When Al on Hf's site next to interstitial Cu in monoclinic HfO2 (space group P21/c) (in its lowest form at each charge) is calculated with DD-r2SCAN (remark: the supercell may bias an open shell's anisotropy; not checked against measurements), the linear strain dependence of the formation energy under in-plane biaxial tension on (001), defect charge +1, Fermi level pinned at the valence band edge is 87 meV/% and the linear coefficient of E_f(ε) for uniaxial stress in the [100] direction, ε > 0 in tension, charge state +1, ε_F at the VBM is 25 meV/%.
When Re at the Mg position (ReMg) in MgO (global-minimum configuration found for each charge state) is calculated with hybrid DFT (HSE06) (remark: the supercell may bias an open shell's anisotropy; not checked against measurements), the minimum dE_f/dε over defect orientations for biaxial tensile strain in the (001) plane, charge state 0 is -58 meV/%, the max. slope of formation energy vs. (001) biaxial tensile strain across orientational variants of the defect, charge 0 is -26 meV/%, the strain derivative of the defect formation energy for uniaxial stress along [110] (tensile strain positive), charge state 0, minimum over defect orientations is -27 meV/% and the maximum ∂E_form/∂ε over orientations, uniaxial tension along [110] with lateral relaxation, charge state 0 is -12 meV/%.